Calculated properties

ZrV3Mo2N6 (P3m1) | HSE06 | elastic stiffness c33 788.6 GPa | elastic stiffness c44 236.6 GPa | Voigt-Reuss-Hill Poisson ratio ν_VRH 0.263
Sc2NiAl4Si2 (I4/mmm) | PBEsol | elastic stiffness c33 227.8 GPa | elastic stiffness c44 55.93 GPa | Voigt-Reuss-Hill Poisson ratio ν_VRH 0.250 | aggregate compressional wave velocity VP 7.385 km/s | transverse acoustic velocity vT in polycrystalline form 4.263 km/s | Debye temperature from elastic constants 556.3 K
SrFeRhP2 (I-4m2) | r2SCAN | elastic stiffness c33 111.6 GPa | elastic stiffness c44 33.73 GPa | Voigt-Reuss-Hill Poisson ratio ν_VRH 0.268 | aggregate compressional wave velocity VP 5.399 km/s | transverse acoustic velocity vT in polycrystalline form 3.039 km/s | Debye temperature from elastic constants 387.4 K
Zr4GeSi (P4/mcc) | PBEsol | elastic stiffness c33 243.9 GPa | elastic stiffness c44 112.4 GPa | Voigt-Reuss-Hill Poisson ratio ν_VRH 0.222 | aggregate compressional wave velocity VP 6.112 km/s | transverse acoustic velocity vT in polycrystalline form 3.653 km/s | Debye temperature from elastic constants 449.9 K
Cs2YbBr4 (I4/mmm) | PBEsol | elastic stiffness c33 33.51 GPa | elastic stiffness c44 3.71 GPa | highest zone-center phonon frequency of the computed cell 172.6 1/cm | Voigt-Reuss-Hill Poisson ratio ν_VRH 0.310 | aggregate compressional wave velocity VP 2.468 km/s | transverse acoustic velocity vT in polycrystalline form 1.295 km/s
LaScAl2 (P4/mmm) | PBEsol | elastic stiffness c33 107.9 GPa | elastic stiffness c44 63.97 GPa | Voigt-Reuss-Hill Poisson ratio ν_VRH 0.254
Nb2TiMoC4 (I-4m2) | PBEsol | elastic stiffness c33 698.9 GPa | elastic stiffness c44 172.9 GPa | Voigt-Reuss-Hill Poisson ratio ν_VRH 0.229 | aggregate compressional wave velocity VP 8.967 km/s | transverse acoustic velocity vT in polycrystalline form 5.314 km/s | Debye temperature from elastic constants 800.1 K
CaIn2PbBr6 (R3) | PBEsol | elastic stiffness c33 19.84 GPa | elastic stiffness c44 7.35 GPa | Voigt-Reuss-Hill Poisson ratio ν_VRH 0.391 | aggregate compressional wave velocity VP 2.461 km/s | transverse acoustic velocity vT in polycrystalline form 1.040 km/s | Debye temperature from elastic constants 106.5 K